According to r2SCAN+rVV10, K2Sr(OH)2Se·6H2O (P4mm) has a theoretical minimum direct band gap of 3.37 eV.
At the r2SCANh level, Ba2Hf3O8 (P-4m2) shows a theoretical minimum direct band gap of 5.00 eV, a density of 8.37 g/cm3 and an E_compound − E_competing phases of 30 meV atom⁻¹.